Within PBE+D3(BJ), HfSSe (P2/m) is found to have a mean interlayer spacing ⟨d⟩ of 5.942 Å. Within PBE+D3(BJ), HfVS4 (P2/m) is found to have a mean interlayer spacing ⟨d⟩ of 5.582 Å. Ge2SSe (P21/m) was studied in rev-vdW-DF2, where its mean interlayer spacing ⟨d⟩ equals 5.396 Å. Within PBE+D3(BJ), Sn3S2Se4 (C2/m) is found to have a mean interlayer spacing ⟨d⟩ of 5.965 Å. Sn2S3Se (Pm) was studied in PBE+D3(BJ), where its mean interlayer spacing ⟨d⟩ equals 5.899 Å. Within PBE+D3(BJ), SnGeSe4 (P2/m) is found to have a mean interlayer spacing ⟨d⟩ of 5.918 Å. MoReSe4 (Cm) was studied in PBE+D3(BJ), where its mean interlayer spacing ⟨d⟩ equals 6.388 Å. Ta2PdS6 (C2/m) was studied in PBE+D3(BJ), where its mean interlayer spacing ⟨d⟩ equals 5.687 Å. Bi2Sb2Se3S3 (Cm) was studied in PBE+D3(BJ), where its mean interlayer spacing ⟨d⟩ equals 9.259 Å. Mo2S3Te (P21/m) was studied in PBE+D3(BJ), where its mean interlayer spacing ⟨d⟩ equals 6.379 Å. W2MoS5Se (Cm) was studied in PBE+D3(BJ), where its mean interlayer spacing ⟨d⟩ equals 6.092 Å. Hf2SnS6 (C2/m) was studied in r2SCAN+D3(BJ), where its mean interlayer spacing ⟨d⟩ equals 5.910 Å. WMoSe2Te2 (Pm) was studied in rev-vdW-DF2, where its mean interlayer spacing ⟨d⟩ equals 6.961 Å. Within PBE+D3(BJ), VSn2SSe5 (Cm) is found to have a mean interlayer spacing ⟨d⟩ of 5.772 Å. Sn2SSe3 (P21/m) was studied in r2SCAN+D3(BJ), where its mean interlayer spacing ⟨d⟩ equals 6.190 Å. Within PBE+D3(BJ), TiSnSSe3 (Pm) is found to have a mean interlayer spacing ⟨d⟩ of 5.867 Å. Mo2S3Se (Pm) was studied in PBE+D3(BJ), where its mean interlayer spacing ⟨d⟩ equals 6.119 Å. Within PBE+D3(BJ), In3Ga3S2Se4 (Cm) is found to have a mean interlayer spacing ⟨d⟩ of 8.062 Å. Within PBE+D3(BJ), Sn2PtS2Se4 (Cm) is found to have a mean interlayer spacing ⟨d⟩ of 5.646 Å. Sn5S9Se (Cm) was studied in PBE+D3(BJ), where its mean interlayer spacing ⟨d⟩ equals 5.830 Å. Within PBE+D3(BJ), BiSb5Se3Te6 (Cm) is found to have a mean interlayer spacing ⟨d⟩ of 9.804 Å. Within PBE+D3(BJ), MgCdCl4 (C2/m) is found to have a mean interlayer spacing ⟨d⟩ of 5.820 Å. Within PBE+D3(BJ), InSb3Te6 (Cm) is found to have a mean interlayer spacing ⟨d⟩ of 9.897 Å. Within PBE+D3(BJ), ZrTiTe4 (P2/m) is found to have a mean interlayer spacing ⟨d⟩ of 6.418 Å.